Simulation summary

Crystal, Symmetry, System, Method, Remark, Result
SiC, F-43m, "interstitial Li at the antiphase boundary on (110), after sliding sideways from the ideal structure, charge +1", PBEsol on r²SCAN geometries, not checked against measurements, "segregation energy at the lowest-energy site in the fault (negative = bound) 0.391 eV; ΔE_seg (most favorable site near the fault, negative = segregation favored) -0.032 eV"
an isolated pair of neutral Zn and Bi atoms, -, "lowest electronic state found, head-on collision, by centre-of-mass energy", scalar-relativistic r²SCAN, "not checked against measurements; lacks spin-orbit coupling, which matters here", distance of closest approach r0 at E = 1 eV 2.154 Å; distance of closest approach r0 at E = 3 eV 1.944 Å; distance of closest approach r0 at E = 10 eV 1.686 Å; distance of closest approach r0 at E = 30 eV 1.433 Å; distance of closest approach r0 at E = 100 eV 1.160 Å
hydroxyl-terminated α-Al2O3(0001) at a bridging OH coverage of 15.3 nm⁻², -, "Si atom (in C2H7OSi; bonded to O and 2 C, and to O of the surface) of the adsorbed product of the step O-SiMe2(NMe2)* + H2O → O-SiMe2(OH)* + HNMe2 (earlier: SiMe2(NMe2)2 binds at O-H and loses NMe2 as HNMe2), coverage 0.73 per nm²", HSE06 ΔSCF on r²SCAN+rVV10 geometries, not checked against measurements; the product may have lower forms, "Si 2p3/2 XPS peak shift in binding energy, referenced to the Si site bonded to 2 N and 2 C in SiMe2(NMe2)2 gas -0.51 eV"
sublimation 1/2 Zr2(C6H18N4Si)2(NMe2)4(s) → ZrC10H30N6Si(g) (C6H18N4Si has SMILES CN(C)[Si]([N-2])(N(C)C)N(C)C), -, "molecular crystal, space group C2/c, 2 formula units per primitive cell", rev-vdW-DF2, this method missed its lab check on differences between like compounds, ΔZPVE (solid → vapor) -4.1 kJ/mol